We ran LDA on the (1 0 0) surface of Ag$_4$Zn$_5$ in I4/mmm, No. 139 (12.4 Å thick film) and found that its average DOS within approximately ±0.2 eV of the Fermi level is 0.282 states/eV per atom. When the (1 1 0) surface of ordered Sr$_{0.5}$Ca$_{1.5}$Ge in Pmc2$_1$, No. 26 (8.5 Å thick film) is calculated with HSEsol+SOC, the electron affinity is 2.2 eV. We ran r2SCAN+SOC on rock-salt HfN in Fm-3m and found that its average DOS within approximately ±0.4 eV of the Fermi level is 0.289 states/eV per atom. When a neutral Co antisite on the Pt site in CrCoPt$_2$ in P4/mmm, No. 123 (pure-element reservoirs, 32-atom supercell) is calculated with SevenNet-l3i5 (machine-learned potential), the energy of formation is 0.5 eV. We ran PBEsol on the (1 0 0) surface of Mn$_4$RhCo$_3$ in I4/mmm, No. 139 (4.0 Å thick film) and found that its surface formation energy is 2.6 J m⁻². We ran r²SCAN on YW$_4$Cu$_3$O$_{12}$ in Im$\bar{3}$, No. 204 and found that its average DOS within approximately ±0.4 eV of the Fermi level is 0.442 states/eV per atom. When CdCa$_4$O$_5$ in C2/m, No. 12 is calculated with SevenNet-l3i5 (machine-learned potential), the elastic Debye temperature θ$_D$ is 522.9 K. When the (0 0 1) surface of aragonite CaCO$_3$ in Pnma, No. 62 (15.9 Å thick film) is calculated with r²SCAN, the VBM depth below vacuum is 5.3 eV.